First-principles data

ZrMg₃ (space group Pm3̄m) / r2SCAN / DOS at EF 0.71 per eV per atom